Calculated properties

Within r2SCAN ΔSCF, a Ga atom (neighbours O at 1.90, 1.94, 2.02 and 2.15 Å; H at 1.56 Å; nearest metal Ga at 2.95 Å; 1.56 Å from the defect) at an O vacancy holding one H (charge -1; as H on metal; the missing O was bonded to 2 Ga and 1 Zn; nearest metals Ga at 1.9 Å, Zn at 2.5 Å, Ga at 2.9 Å, Ga at 3.1 Å and In at 3.6 Å) in InGaZnO4 in the amorphous state (remark: not checked against measurements; a learned potential made the glass; metals trap two of the electrons, and in HSE06 such forms are almost never as stable as charge +1; includes a lasting rearrangement of the glass; without the cell's charged background, about 0.2 eV higher per unit of positive charge) is found to have a Ga 2p core-level binding energy shift relative to the Ga average in the defect-free film of -0.19 eV.